First-principles data

- Pt (111) on GeF2 (101): r2SCAN+rVV10 (remark: this method failed a lab check: work of separation) separation work 1.31 J m⁻²
- ZnTe (110) on B6P (10-11): r2SCAN+rVV10 separation work 1.56 J m⁻², shortest interfacial contact distance 2.05 angstrom, interface dipole -1.07 eV
- Ag (110) on Ru5Si3 (110): r2SCAN+rVV10 separation work 3.00 J m⁻², shortest interfacial contact distance 2.38 angstrom, ΔΦ (film relative to the substrate) -0.467 eV
- Ca2V2O7 (101) on TaON (100): r2SCAN+rVV10 separation work 0.937 J m⁻², shortest interfacial contact distance 2.10 angstrom, interface dipole -1.61 eV
- Pnma Co2Si(100) on I4/mmm Ca2ZnN2(001): r2SCAN+rVV10 (remark: this method failed a lab check: work of separation) separation work 2.62 J m⁻²
- RbDyS2 (10-14) on MoSe2 (0001): r2SCAN+rVV10 separation work 0.335 J m⁻², shortest interfacial contact distance 3.48 angstrom, interface dipole -0.385 eV
- TiC (100) on bcc W (110), lattice match 3: r2SCAN+rVV10 separation work 4.21 J m⁻², shortest interfacial contact distance 2.17 angstrom, ΔΦ (film relative to the substrate) -0.312 eV
- TbVO4 (100) on GaS (0001): r2SCAN+rVV10 separation work 0.329 J m⁻², shortest interfacial contact distance 2.94 angstrom, interface dipole 0.255 eV
- In (001) on TiSi2 (010) (Cmcm), lattice match 2: r2SCAN+rVV10 separation work 1.88 J m⁻², shortest interfacial contact distance 2.63 angstrom, ΔΦ (film relative to the substrate) 0.178 eV
- Sr2Ta2O7 (010) on MnF2 (100): r2SCAN+rVV10 separation work 0.641 J m⁻², shortest interfacial contact distance 2.19 angstrom, interface dipole -1.80 eV
- Ag (111) on CdP2 (110): r2SCAN+rVV10 (remark: this method failed a lab check: work of separation) separation work 1.13 J m⁻²
- BaAgSb (10-10) on Ca2Si (100): r2SCAN+rVV10 separation work 1.15 J m⁻², shortest interfacial contact distance 2.50 angstrom, interface dipole 0.750 eV